Computed values

An In atom (with a share of the trapped electrons; neighbours O at 2.15, 2.20 and 2.22 Å; nearest metal In at 2.85 Å; 2.95 Å from the defect) at interstitial H (charge -1; as a hydroxyl; nearest metals Ga at 2.7 Å, In at 2.8 Å, In at 2.8 Å, Zn at 2.9 Å and In at 2.9 Å) in non-crystalline InGaZnO₄ was studied in LAK on r2SCAN geometries (remark: such values missed their lab check, which had only other elements; a learned potential made the glass; it may ionize in a larger cell; metals trap two of the electrons, and in HSE06 such forms are almost never as stable as charge +1), where its quadrupole coupling C_Q of ¹¹⁵In equals -301 MHz and its field-gradient asymmetry η equals 0.55.